First-principles data

Task: estimate the HSE12 result for the (001) surface of SrBiAs (Cmcm) (8.7 Å film).
Answer: calculated band gap 0.0 eV

Task: estimate the optB88-vdW result for PdRu<sub>4</sub>Si<sub>5</sub>(110) surface (P4/mmm, #123) (8.3 Å thick film).
Answer: calculated band gap 0.0 eV

Q: What does r2SCAN give for BiZrHf(110) surface (I4mm, #107) (13.2 Å thick film)?
A: The calculated band gap is 0.0 eV.

Task: estimate the HSE06 result for Sc<sub>2</sub>C(10-10) surface (P-3m1, #164) (8.5 Å thick film).
Answer: calculated band gap 0.0 eV

Q: What does TASK give for Ga<sub>2</sub>AgPt<sub>3</sub>(110) surface (P4/mmm, #123) (8.1 Å thick film)?
A: The calculated band gap is 0.0 eV.

Task: estimate the PBEsol result for PuSi (Pnma).
Answer: calculated band gap 0.0 eV

Task: estimate the sX-LDA result for NaRb<sub>2</sub>P (P6<sub>3</sub>/mmc, #194).
Answer: calculated band gap 0.4 eV

Task: estimate the r2SCAN result for Hf4AuZnN2 (P-6m2).
Answer: calculated band gap 0.0 eV

Task: estimate the HSE06 result for the (100) surface of U2W (I4/mmm) (5.1 Å film).
Answer: calculated band gap 0.0 eV

Task: estimate the HSE06 result for Bi<sub>2</sub>UO<sub>6</sub>(10-11) surface (P-3m1, #164) (9.5 Å thick film).
Answer: calculated band gap 3.1 eV

Task: estimate the r2SCAN result for Ga<sub>3</sub>In<sub>2</sub>N<sub>3</sub>As<sub>2</sub>(010) surface (Cm, #8) (3.6 Å thick film).
Answer: calculated band gap 2.0 eV

Task: estimate the PBEsol+DMFT result for DyRu2Si2 (Fmmm) (remark: 4f levels left out).
Answer: calculated band gap 0.0 eV